| Compound | Symmetry | Functional | Calculated electronic band gap [eV] |
|---|---|---|---|
| InGa2SbAs2 | P3m1 | PBE+D3(BJ) | 0.00 |